DFT results

| Formula | Functional | Valence offset (film less substrate) [eV] | Conduction offset (film less substrate) [eV] |
|---|---|---|---|
| Fm-3m LiF(100) on Ibam SiS2(010) | r2SCAN+rVV10 with HSE06 band edges | -2.25 | 5.72 |
| film of boron subphosphide (101̄1) on bismuth indate (010) | r2SCAN+rVV10 with HSE06 band edges | 1.47 | 0.832 |
| film of Ba₂ZrO₄(001) on indium fluoride (112̄0) | r2SCAN+rVV10 with HSE06 band edges | 5.33 | 3.50 |
| Fm-3m SrF2(111) on P63/mmc GaS(0001), fit 2 | r2SCAN+rVV10 with HSE06 band edges | -3.48 | 3.32 |